crystal	theory	remark	result
YSi/Si(100) contact, with Au segregated at the interface	r²SCAN	-	interface energy 0.66 J/m²
Fm-3m Fe3Si(100) on Pmna PdP2O6(210)	r2SCAN+rVV10	-	shortest distance across 1.95 Å; interface dipole -3.71 eV
monoclinic Pb2O3(100) deposited on tetragonal CdZnTe2(100) [zincblende (110)]	r2SCAN+rVV10	-	work of separation 0.30 J/m²; shortest distance across 2.27 Å; interface dipole -1.14 eV
Fm-3m AcH2(110) on P-3m1 Mg3Sb2(10-11)	r2SCAN+rVV10 with HSE06 band edges	this method failed a lab check: a barrier's change between two metals on one substrate	electron barrier -0.25 eV; hole barrier 0.77 eV
hexagonal Ru7B3(10-10) deposited on tetragonal Ba4As2O(001)	r2SCAN+rVV10	-	shortest distance across 2.40 Å; interface dipole 2.38 eV
Ni2Si/Si(110) contact, with Zr segregated at the interface	r2SCAN with HSE06 band edges	this method failed its lab check	electron barrier 0.42 eV; hole barrier 0.70 eV
In(101) on CaTiO3(001) (orthorhombic perovskite structure)	r2SCAN+rVV10	this method failed a lab check: a work of adhesion's change between two substrates	work of separation 0.53 J/m²; work of adhesion (at most twice the metal's surface energy) 0.53 J/m²; contact angle 88 degrees
hexagonal MoTe2(0001) deposited on tetragonal AcOBr(001)	r2SCAN+rVV10	-	work of separation 0.24 J/m²; shortest distance across 3.86 Å; interface dipole 0.08 eV
monoclinic La2Si2O7(011) contacted by tetragonal Y2BiO2(001)	r2SCAN+rVV10 with HSE06 band edges	this method failed a lab check: a barrier's change between two metals on one substrate	electron barrier 5.63 eV; hole barrier 1.32 eV
I-42d AgGaTe2(101) on I-42d AgAlTe2(101), fit 2	r2SCAN+rVV10 with HSE06 band edges	not checked against measurements	valence offset (film less substrate) 0.27 eV; conduction offset (film less substrate) -0.63 eV
P6/mmm YSi2(11-20) on P63/mmc BaAgSb(10-10)	r2SCAN+rVV10 with HSE06 band edges	this method failed a lab check: a barrier's change between two metals on one substrate	electron barrier 0.58 eV; hole barrier -0.23 eV
Mo3La/a-Al2O3 interface	r²SCAN	a learned potential made the glass	work function of the parted electrode 2.601 eV; unrelaxed work of separation 2.359 J/m²